At the hybrid DFT (HSE06) level, substitutional Cl on the O site in amorphous Ga-Zn-O (Ga:Zn = 1:1) (remark: a learned potential made the glass; not checked against measurements) shows a standard deviation σ of the site-resolved reaction energies for filling oxygen vacancies of charge 0 from ½Cl₂ to give defects of charge +1 with the Fermi level at the bottom of the conduction band of 0.45 eV and a standard deviation σ of the site-resolved reaction energies for filling oxygen vacancies of charge +2 from ½Cl₂ to give defects of charge +1 with the Fermi level at the bottom of the conduction band of 0.50 eV.
According to HISS, Cl_O in amorphous In-Ga-Zn-O (In:Ga:Zn = 4:1:1) (remark: a learned potential made the glass; not checked against measurements; the sites that gave a value needn't be typical) has a standard deviation σ of the site-resolved reaction energies for filling oxygen vacancies of charge +2 from ½Cl₂ to give defects of charge +1 with the Fermi level at the bottom of the conduction band of 0.68 eV.
At the DD-PBE0 level, substitutional Cl on the O site in amorphous In-Ga-O (In:Ga = 3:1) (remark: a learned potential made the glass; not checked against measurements; the sites that gave a value needn't be typical) shows a standard deviation σ of the site-resolved reaction energies for filling oxygen vacancies of charge 0 from ½Cl₂ to give defects of charge +1 with the Fermi level at the bottom of the conduction band of 0.39 eV.
At the hybrid DFT (HSE06) level, Cl_O in amorphous In-Ga-Zn-O (In:Ga:Zn = 3:1:1) (remark: a learned potential made the glass; not checked against measurements) shows a standard deviation σ of the site-resolved reaction energies for filling oxygen vacancies of charge 0 from ½Cl₂ to give defects of charge +1 with the Fermi level at the bottom of the conduction band of 0.55 eV and a standard deviation σ of the site-resolved reaction energies for filling oxygen vacancies of charge +2 from ½Cl₂ to give defects of charge +1 with the Fermi level at the bottom of the conduction band of 0.64 eV.
According to HSE06 (relaxed in HSE06), substitutional F on the O site in amorphous Ga-Zn-O (Ga:Zn = 1:5) (remark: a learned potential made the glass; not checked against measurements) has a standard deviation σ of the site-resolved reaction energies for filling oxygen vacancies of charge 0 from ½F₂ to give defects of charge +1 with the Fermi level at the bottom of the conduction band of 0.34 eV.
According to DFT (r2SCAN), substitutional F on the O site in amorphous In-Zn-O (In:Zn = 1:5) (remark: a learned potential made the glass; not checked against measurements; the sites that gave a value needn't be typical) has a standard deviation σ of the site-resolved reaction energies for filling oxygen vacancies of charge 0 from ½F₂ to give defects of charge +1 with the Fermi level at the bottom of the conduction band of 0.30 eV.